We ran rev-vdW-DF2 on RbGeCl<sub>3</sub> (#11) and found that its net spin moment is 0.0 μ_B/atom.

When HfAl<sub>2</sub>O<sub>5</sub> (#10) is calculated with r2SCAN, the net spin moment is 0.0 μ_B/atom.